- rhombohedral BaCl12Sn2Sr in R-3m: DFT-PBEsol mean electron effective mass 0.40 m_e
- tetragonal ordered MgSe0.8Te0.2 in I4/mmm: DFT-r2SCAN mean electron effective mass 0.34 m_e
- tetragonal Ba4O10Zr3 in I4/mmm: mBJ mean electron effective mass 0.63 m_e
- triclinic C24H56BiI9N4 in P-1: DFT-HSE06 (remark: doubtful: the cell may not be fully relaxed) mean electron effective mass 5.64 m_e
- orthorhombic Mo3S2Te6W in Imm2, (010) biaxial strain, ε∥ = +1.5%, ε⊥ = 0: rev-vdW-DF2 mean electron effective mass 0.64 m_e
- C10H11NTe in P-1, at 1 GPa: DFT (LDA) mean electron effective mass 1.87 m_e
- triclinic C4H4GaI3N2 in P-1, biaxial ε∥ = -1.2%, (010) plane: rVV10 (remark: doubtful) mean electron effective mass 3.41 m_e
- tetragonal Hf2O9Pb3Sn in P4/mmm, at p = 1.5 GPa: SCAN (remark: doubtful) mean electron effective mass 0.29 m_e
- ordered GeS1.5Se0.5, isolated sheet, in the unit cell of Sn2S3Se: DFT-PBEsol (remark: doubtful) mean electron effective mass 0.35 m_e
- rhombohedral B2BaBiO7Sb in R3: DFT-PBEsol mean electron effective mass 0.60 m_e
- tetragonal Cs3Se4Ta in I-42m, at p = 1.5 GPa: DFT-r2SCAN mean electron effective mass 0.87 m_e
- triclinic C14H16Cl2N2O6 in P-1, at p = 2 GPa: rVV10 (remark: doubtful) mean electron effective mass 7.63 m_e
- trigonal O8PbZn7 in P3m1: MS0 mean electron effective mass 0.62 m_e
- MgLiCuGeSTe3 in P1: DFT-PBEsol (remark: doubtful) mean electron effective mass 0.33 m_e
- monoclinic C4H12CuN2O4 in P21/c, at p = 2 GPa: optB86b-vdW+U (remark: doubtful) mean electron effective mass 5.06 m_e
- tetragonal Br2Cl4TeTl2 in I4/mmm: DFT-PBEsol mean electron effective mass 0.44 m_e